First-principles data

GGA-PBE predicts that the (100) surface plane of MnP-type nickel germanide (10.8 Å film) has a surface energy per unit area of 1.71 J/m^2. DFT-LDA gives the (10-10) surface plane of trigonal IrPd3 in P-3m1, #164 (9.4 Å film) a surface energy per unit area of 2.11 J/m^2. GGA-PBEsol predicts that the (100) surface plane of orthorhombic Ga4AlP4As in Imm2, #44 (5.8 Å film) has a surface energy per unit area of 0.91 J/m^2. r²SCAN gives the (010) surface plane of orthorhombic PdNiGe2 in Pmn2_1, #31 (11.2 Å film) a surface energy per unit area of 1.58 J/m^2. As measured, Ag (Fm-3m) has a mean surface energy of 1.12 J/m² (polycrystal). SCC-DFTB (tight binding) predicts that the (111) surface plane of fcc silver (11.7 Å film) has a surface energy per unit area of 1.06 J/m^2. MACE-MPA-0 (machine-learned potential) gives the (100) surface plane of tetragonal GeSiO4 in P-42_1m, #113 (8.6 Å film) a surface energy per unit area of 0.95 J/m^2. GGA-PBE gives the (100) surface plane of orthorhombic AlGa2PAs2 in Imm2, #44 (4.0 Å film) a surface energy per unit area of 0.53 J/m^2. GGA-PBE gives the (100) surface plane of orthorhombic magnesium germanium nitride in Pna2_1, #33 (5.5 Å film) (remark: doubtful: it includes the strain energy of another functional's geometry) a surface energy per unit area of 1.52 J/m^2. GGA-PBEsol gives the (11-20) surface of ZnSnCTe in R3m (7.6 Å film) a surface energy per unit area of 0.63 J/m^2. GGA-PBE gives the (100) surface plane of tetragonal Sr2TiSnO6 in P4/mbm, #127 (11.3 Å film) a surface energy per unit area of 0.89 J/m^2. LAK predicts that the (010) surface plane of orthorhombic GaAl4Sb5 in Imm2, #44 (10.9 Å film) (remark: doubtful: it includes the strain energy of another functional's geometry) has a surface energy per unit area of 0.67 J/m^2. Stillinger-Weber (force field) predicts that the (010) surface of Zn6SSe5 in Cm (12.1 Å film) has a surface energy per unit area of 0.96 J/m^2. GGA-PBEsol gives the (11-20) surface of CoAl in R-3m (4.1 Å film) (remark: doubtful: it includes the strain energy of another functional's geometry) a surface energy per unit area of 2.17 J/m^2. PET-OMAD-S (machine-learned potential) predicts that the (001) surface plane of monoclinic RuPdSi2 in P2_1, #4 (9.4 Å film) has a surface energy per unit area of 1.90 J/m^2. MACE-MPA-0+D3(BJ) (machine-learned potential) predicts that the (110) surface plane of monoclinic lanthanum tantalate (LaTaO4) in C2/m, #12 (7.7 Å film) has a surface energy per unit area of 0.63 J/m^2. GGA-PBEsol gives the (010) surface plane of orthorhombic TaMo5 in Cmmm, #65 (20.2 Å film) (remark: doubtful: it includes the strain energy of another functional's geometry) a surface energy per unit area of 3.17 J/m^2. r²SCAN+SOC gives the (010) surface plane of MnP-type platinum silicide (5.5 Å film) (remark: doubtful: it includes the strain energy of another functional's geometry) a surface energy per unit area of 1.55 J/m^2. GGA-PBEsol gives the (010) surface plane of monoclinic Ni2GeSi in P2_1/m, #11 (3.4 Å film) a surface energy per unit area of 1.72 J/m^2. DFT-LDA predicts that the (110) surface of HfTi3 in P4/mmm (6.4 Å film) (remark: doubtful: it includes the strain energy of another functional's geometry) has a surface energy per unit area of 1.93 J/m^2. DFT-LDA gives the (100) surface plane of tetragonal Ga4AlP2As3 in I-4m2, #119 (5.9 Å film) (remark: doubtful: it includes the strain energy of another functional's geometry) a surface energy per unit area of 0.95 J/m^2. GGA-PBE predicts that the (100) surface of Cd2ZnSSe2 in I-4m2 (10.5 Å film) has a surface energy per unit area of 0.31 J/m^2. GGA-PBE gives the (10-10) surface plane of hexagonal Ta2NbN3 in P-62m, #189 (4.5 Å film) (remark: doubtful: it includes the strain energy of another functional's geometry) a surface energy per unit area of 3.39 J/m^2. PET-OMat-S (machine-learned potential) gives the (100) surface of ZrTi2N3 in C2/m (13.0 Å film) a surface energy per unit area of 0.92 J/m^2. DFT-LDA predicts that the (11-20) surface of CdHgS2 in P3m1 (8.4 Å film) (remark: doubtful: it includes the strain energy of another functional's geometry) has a surface energy per unit area of 0.42 J/m^2.